{"formula": "rhombohedral PtNiTe₂", "sg": "R3m", "case": "neutral Ni-on-Te antisite (next to 3 Ni), vs. pure elements, 28 atoms/cell", "xc": "PBEsol", "formation energy [eV]": 2.61}
{"formula": "tetragonal PdNiAu₂", "sg": "P4/mmm", "case": "(110)-oriented surface, 6.2 Å thick film", "xc": "RPBE", "work function [eV]": 4.76}
{"formula": "monoclinic ordered TiS₁.₅Se₀.₅", "sg": "Cm", "case": "isolated sheet, 3L", "xc": "LDA", "remark": "doubtful", "ionization energy [eV]": 6.03}
{"formula": "wurtzite CdS", "sg": "P63mc", "case": "neutral S vacancy, 36-atom cell, S-rich", "xc": "LDA", "remark": "doubtful: it includes the strain energy of another functional's geometry", "formation energy [eV]": 3.35}
{"formula": "monoclinic ordered InP₀.₂₅As₀.₇₅", "sg": "Pm", "xc": "MACE-MPA-0 (machine-learned potential)", "formation energy [eV per atom]": -0.25}
{"formula": "tetragonal ordered AgAl₀.₅Ga₀.₅S₂", "sg": "I4̄", "case": "neutral Ga-site vacancy, 32-atom host supercell", "xc": "PBEsol", "calculated widest gap near the Fermi level [eV]": 1.355, "calculated gap between filled and empty levels [eV]": 0.000}
{"formula": "niccolite (nickel monoarsenide)", "case": "(112̄0)-oriented surface, 7.3 Å thick film", "xc": "PBE", "work function [eV]": 4.88}
{"formula": "tetragonal Fe₄Co", "sg": "I4/m", "case": "(110)-oriented surface, 9.0 Å thick film", "xc": "PBE", "density of states within about 0.2 eV of the Fermi level [states/eV per atom]": 0.771, "spin polarisation near the Fermi level [%]": -48.31, "largest spin moment on one atom [μB]": 2.919}